| compound | space group | case | method | remark | result |
|---|---|---|---|---|---|
| Ag3SnP7 | No. 11 | (010) slab, Ag-terminated, with 2 P beneath, from the bulk band edges | r2SCAN | - | electron affinity 4.34 eV |
| NbRuP | No. 62 | Mn at infinite dilution | r2SCAN | it replaces Nb | heat of solution at saturation 0.33 eV; change of volume -1.3 Å³ per solute atom; solute moment 3.7 μB |
| Sc2MgTi | No. 123 | (101) slab, Sc-terminated, with Mg beneath | r2SCAN | - | work function 3.41 eV |
| BaCu2O2 | No. 141 | K dopant on a Ba site | r2SCAN with HSE06 band edges | - | transition level above valence band (0/-1) 0.07 eV; transition level below conduction band (0/-1) 2.52 eV |